## Tl2PdF6(110) slab (Fm-3m), slab thickness = 6.0 Å
DFT (PBEsol) results
ionization potential (IP): 7.25 eV

## HgPd5Se (P4/mmm)
optB88-vdW results
DOS within ~0.4 eV of EF: 0.388 states/eV per atom

## Ni6Pd2N(111) slab (Fm-3m), slab thickness = 8.4 Å
HSE06 hybrid DFT results
calculated bandgap: 0.00 eV

## BiPbAsO5 (P-1)
DFT (PBEsol) results
low-frequency dielectric constant: 22.1

## TlWO4 (Cmmm)
WC results
DOS within ~0.4 eV of EF: 0.298 states/eV per atom

## GaCuSi2O6 (R3)
LAK results
remark: doubtful
orientationally averaged effective hole mass (harmonic average): 4.780 mₑ

## Pt2Ti2Se7Te (Pm), Mo incorporated on the Pt sublattice (next to 5 Se and 1 Te), site fraction 1/4
rVV10 results
substitution energy E_sub: 0.52 eV

## TaVMo6 (P4/mmm), Hf substituting for Ta, 1 in 4
HSE06 hybrid DFT results
DOS within ~0.4 eV of EF: 0.429 states/eV per atom

## antiperovskite InTi3N, Bi incorporated on the In sublattice, site fraction 1/8
TM results
remark: doubtful: the moment doesn't fit the electron count, so bands are partly filled on this k-mesh
total magnetic moment per cell: 4.15 μ_B
largest on-site spin moment: 0.353 μ_B

## Pt3Cu5 (R-3m), neutral Pt-on-Cu antisite (site 2 of 3), 32-atom cell
SOGGA results
DOS within ~0.4 eV of EF: 0.492 states/eV per atom

## Ge2Mg2Se2STe (Cm)
HSE06 hybrid DFT results
S–neighbour distance averaged over the 5 closest atoms: 2.675 Å
Se–neighbour distance averaged over the 5 closest atoms: 2.749 Å

## Ti8CoNi3 (C2/m)
r2SCAN meta-GGA results
remark: doubtful: a missing or small moment may come from starting with too little spin, or none
V/N: 14.3 A^3/atom